{"formula": "Ti5Li3 intermetallic", "sg": "P4/mmm", "xc": "r2SCAN", "bulk modulus [GPa]": 47}
{"formula": "Zr2NbCo2 intermetallic", "sg": "Immm", "xc": "PBEsol", "bulk modulus [GPa]": 166}
{"formula": "Mn3FeHg2Al2 intermetallic", "sg": "Fmmm", "case": "using the Mn3FeZn2Al2 cell parameters", "xc": "MACE-MPA-0 (machine-learned potential)", "bulk modulus [GPa]": 234}
{"formula": "NbMnGaC", "sg": "P-6m2", "xc": "PET-OMat-S (machine-learned potential)", "bulk modulus [GPa]": 148}
{"formula": "Zr3CrIn2C2 (zirconium chromium indium carbide)", "sg": "P3m1", "xc": "PBEsol", "bulk modulus [GPa]": 127}
{"formula": "CdCu2SiS2Se2", "sg": "C2", "xc": "HSE06", "bulk modulus [GPa]": 68}
{"formula": "Nb11Cr intermetallic", "sg": "Cmmm", "xc": "PBEsol", "bulk modulus [GPa]": 185}
{"formula": "In6NPAs4", "sg": "Pm", "xc": "MACE-MPA-0 (machine-learned potential)", "bulk modulus [GPa]": 61}
{"formula": "AgBa2SbO6", "sg": "I4/m", "xc": "SevenNet-0+D3(BJ) (machine-learned potential)", "bulk modulus [GPa]": 97}
{"formula": "ordered Ga0.5Al0.5Se", "sg": "P-6m2", "case": "using the GaAlTe2 cell parameters", "xc": "r2SCAN+D3(BJ)", "bulk modulus [GPa]": 6}
{"formula": "Ir2CoAl4", "sg": "P4/mmm", "xc": "PBEsol", "bulk modulus [GPa]": 179}
{"formula": "trinickel aluminide (Ni3Al)", "sg": "I4/mmm", "xc": "PET-OMat-S (machine-learned potential)", "bulk modulus [GPa]": 181, "measured": "Ni3Al (Pm-3m): bulk modulus = 170 GPa"}